CuPdZr₂ (P4/mmm, no. 123), +2% axial strain in the [110] direction | r2SCAN | strain averaged over the two transverse directions: -0.799 %
GaMg (C2/m, no. 12), +1.6% axial strain in the [001] direction | r2SCAN (remark: doubtful: the cells may differ in a second way, such as a distortion that only some of them made, so their differences needn't come from the stated change) | strain averaged over the two transverse directions: -0.732 %
B₅AlP₅As (P3m1, no. 156), +3% axial strain in the [112̄0] direction | r2SCAN | strain averaged over the two transverse directions: -0.374 %
GaSc₂Sb (Cmcm, no. 63), -1.2% axial strain in the [001] direction | r2SCAN | strain averaged over the two transverse directions: 0.319 %
Ga₃CoSc₃Ge₂ (P6̄2m, no. 189), -0.75% axial strain in the [11̄00] direction | r2SCAN | strain averaged over the two transverse directions: 0.177 %
MnAl (P4/mmm), -1.5% uniaxial strain along [110] | PBEsol | strain averaged over the two transverse directions: 0.604 %
Co₃SmB₂ (P6/mmm, no. 191), -2.4% axial strain in the [0001] direction | PBEsol | strain averaged over the two transverse directions: 1.067 %
Nb7Co6 (R-3m), +0.5% uniaxial strain along [11-20] | r2SCAN | strain averaged over the two transverse directions: -0.130 %